At the HISS level, nitrogen on the oxygen site near the interface of a-Al2O3 on a-InGaZnO4 (6.6 Å from interface 2 in a-InGaZnO4, coordinated by 2 Ga, 1 In and 1 Zn) (remark: one site in one model; includes a wider rearrangement of the stack; not converged with the cell's size; its depth differs with its charge; the same calculation in HSE06 missed its lab check) shows an effective correlation energy U (charge 0) of -1.15 eV.
According to PBEsol on HSE06 geometries, the C_Si–C_i center in 4H-SiC (4H polytype, charge +1, spin 1/2, on the quasi-cubic site of Si, about Cs symmetry, nucleus: Si with 4 C at 1.86 to 1.89 Å, 2.6 Å from the atom with the most spin, mean of 2 alike) (remark: the isotropic part lacks core polarization) has an isotropic ²⁹Si hyperfine coupling a of -49.7 MHz and an axial ²⁹Si hyperfine coupling b (A∥ = a + 2b) of -2.62 MHz.
At the r²SCAN level, Ca-substituted InAs (F-43m, 1.56% Ca occupancy on the In site, 2.8×10²⁰ cm⁻³) (periodically repeated neutral impurities, r2SCAN+rVV10 lattice of the pure host) (remark: not checked against measurements) shows a mean linear lattice strain if the cell were freed of 0.115 %, a linear lattice strain per dopant density of 4.12 Å³ and a theoretical change in the band gap from the dopants' lattice strain alone of -0.019 eV.
According to rev-vdW-DF2//r²SCAN+rVV10, the etch step (*O)SiCl3 + HCl(g) + H2O(g) → *OH + H2O(g) + SiCl4(g) (HCl breaking the last Si-O back bond, with H2O as the proton's relay; once the site has reacted with 2 HCl) on α-cristobalite SiO2(101) with a surface Cl concentration of 4.9 × 10¹⁴ atoms/cm² (1.63 nm² slab model) (remark: r2SCAN+rVV10 missed its lab check on barriers) has an activation barrier (from the adsorbed state) of 1.50 eV, a transition-state energy (relative to the separated reactants) of 0.87 eV, a reverse barrier (from the adsorbed products) of 1.57 eV and an overall barrier (largest rise from any state to a later one, desorption included) of 1.50 eV.
At the HSE06 level, a regular O atom near the interface of amorphous SiO2 on rutile SnO2(101) (0.3 Å into the rutile SnO2 from interface 1, total charge +1, reaction: O-H → H on another O, sought towards the channel's middle) (remark: one path at one site in one model; not checked against measurements) shows a reverse barrier of 1.19 eV.
According to HSE06 ΔSCF on r²SCAN geometries, Ca on Al's site next to Ti on Al's site in wurtzite AlN (P63mc) (charge 0, atom: Ca with 4 N at 2.19 to 2.23 Å, part of the defect) (remark: such values missed their lab check, which had only other elements) has a core-level Ca 2p binding-energy shift (relative to Ca on Al's site at charge -1) of 0.69 eV.
At the DD-r²SCAN level, the Si_N–H_i center in beta-Si3N4 (on N bonded to 3 Si at 1.74 Å on average, magnetization 1 μB per cell at charge +1 and 0 μB per cell at charge 0) (remark: one charge is never the lowest (negative U); such values missed their lab check) shows a vertical emission energy if radiative (electron capture at charge +1) of 3.54 eV, a vertical photoionization energy (electron release from charge 0) of 6.31 eV, a vertical emission energy if radiative (hole capture at charge 0) of 0.64 eV and a vertical photoionization energy (hole release from charge +1) of 3.41 eV.
At the HSE06 level, La on Zr's site next to W on Hf's site in HfZrO4 (Pc) (polar orthorhombic phase, Hf and Zr in alternate (001) planes, charge -2, spin 3/2, about C1 symmetry, nucleus: O with 2 Zr at 2.01 to 2.14 Å and 1 W at 2.06 Å, 2.06 Å from the atom with the most spin) (remark: the sign means little, as η is near 1) shows a quadrupole coupling eQVzz/h of ¹⁷O of -2.04 MHz and a field-gradient asymmetry η of 1.